DFT results

At the r²SCAN level, an In atom (bonded to 7 O; to 6 O without the defect; 3.25 Å from the defect) at interstitial H (charge -1; as a hydroxyl; nearest metals Ga at 2.6 Å, In at 2.7 Å, In at 2.7 Å, In at 2.8 Å and Ga at 3.0 Å) in amorphous In-Ga-O with In:Ga = 2:1 (remark: not checked against measurements; a learned potential made the glass; it may ionize in a larger cell; metals trap two of the electrons, and in HSE06 such forms are almost never as stable as charge +1; without the cell's charged background, about 0.2 eV higher per unit of positive charge; with the core hole its sign may differ) shows an initial-state In 1s binding-energy shift (relative to its element's mean in the defect-free film) of 0.33 eV and an initial-state In 1s binding-energy shift (relative to the same atom without the defect) of 0.01 eV.